DFT results

an antipolar Pbca ZrO2 (211) slab in vacuum (5 cation layers) (top and bottom surfaces each with 8 H2O added per 91 Å², Miller indices of the 10.1 × 5.3 × 5.1 Å cell) was studied in r2SCAN+rVV10 (remark: not checked against measurements), where its mean Bader charge of H2O bound to 1 cation (at the surface) equals 0.00 e.
Within r2SCAN+rVV10, a free-standing (001) film of 6 cation layers cut from brookite (Pbca) TiO2 (indexed on a 9.2 × 5.4 × 5.1 Å cell, with 5 HF taken up on each face per 50 Å² cell) (remark: not checked against measurements) is found to have a mean Bader charge of H2O bound to 1 cation (at the surface) of 0.07 e.
Within r2SCAN+rVV10, a free-standing α-Al2O3(11-20) thin film (corundum, R-3c, 6 cation layers) (top and bottom surfaces each with 4 H2O added per 36 Å², Miller indices of the 4.8 × 4.8 × 13.0 Å cell) (remark: not checked against measurements; some molecules are loosely bound and turn easily; sensitive to the arrangement of H) is found to have a mean Bader charge of H2O bound to 1 cation (at the face with the lower vacuum level) of -0.07 e.
a free-standing (111) film of 5 cation layers cut from polar orthorhombic (Pca21) HfO2 (polar axis c, with 6 H2O taken up on each face per 45 Å² cell) was studied in r2SCAN+rVV10 (remark: not checked against measurements), where its mean Bader charge of H2O bound to 1 cation (at the polarization's positive face) equals -0.02 e.